DFT results

Crystal, Space group, Case, Method, Remark, Result
Y8FeGa2, C2/m, "(100) surface, 8.5 Å film", HSE06 hybrid DFT, -, work function 3.08 eV
(11-20)-oriented intermetallic CsLiTlBi surface, "R3m, No. 160", 4.9 Å thin film, HSE12, -, CBM depth below vacuum 2.10 eV
BaCaCuAl, R3m, "In substituting for Al, 1 in 7", DFT-LDA, doubtful: it includes the strain energy of another functional's geometry, ΔE_sub -0.12 eV
silver gallium bismuth sulfide (Ag3GaBi3S8), "R-3m, No. 166", "neutral interstitial O, periodic cell with 30 atoms", SCAN+rVV10, -, density of states within about 0.4 eV of the Fermi energy 0.272 states/eV per atom
yttrium gold copper silicide (YAuCuSi2), "I-4m2, No. 119", "(100) facet, 8.1 Å thin film", PET-OMAD-S (machine-learned potential), -, γ_surf 1.44 J/m²
intermetallic Ca2Pd3Bi, "R-3m, No. 166", -, r2SCAN meta-GGA, -, density of states within about 0.4 eV of the Fermi energy 0.440 states/eV per atom
FeNiB, Ima2, -, optB86b-vdW, doubtful: it includes the strain energy of another functional's geometry, formation energy per atom -0.25 eV atom⁻¹
cesium rubidium palladium selenide (CsRbPdSe2), "Imm2, No. 44", "(100) facet, 15.3 Å thin film", rev-vdW-DF2, doubtful: it includes the strain energy of another functional's geometry, γ_surf 0.71 J/m²
InGaSTe, "R3m, No. 160", "2D form, number of layers: 1", HISS, -, calculated min. direct gap 2.717 eV; hole effective mass mh* harmonically averaged over directions 0.204 mₑ
silver gold vanadium sulfide (Ag2AuVS4), "I-42m, No. 121", "(100) facet, 5.5 Å thin film", DFT (PBEsol), -, γ_surf 0.26 J/m²
intermetallic ScHfIrPd, "F-43m, No. 216", "neutral antisite Hf on the Pd sublattice, 32-atom cell, chemical potentials of the pure elements", PET-MAD-S 1.6 (machine-learned potential), -, ΔEf 2.12 eV
magnesium zinc nickel oxide (Mg2ZnNiO4), "Cmmm, No. 65", -, PBEsol+DMFT, not the ground state, calculated energy gap 3.98 eV
(100)-oriented intermetallic Nb2Co2In surface, "P4/mbm, No. 127", 7.0 Å thin film, HSE06 hybrid DFT, doubtful: it includes the strain energy of another functional's geometry, γ_surf 2.24 J/m²
strontium orthogermanate, "P21/c, No. 14", "Si-on-O substitution (site 3 of 4), 1 out of 16", r2SCAN meta-GGA, -, ΔE_sub 7.31 eV
calcium cobalt germanide (Ca2Co5Ge4), "C2/m, No. 12", -, DFT (PBEsol), -, density of states within about 0.4 eV of the Fermi energy 0.811 states/eV per atom; spin polarization P close to the Fermi level -18.56 %; maximum site-projected spin moment 0.609 μ_B
(100)-oriented intermetallic PdZn3 surface, "I4/mmm, No. 139", 3.7 Å thin film, DFT (PBEsol), doubtful, density of states within about 0.2 eV of the Fermi energy 0.432 states/eV per atom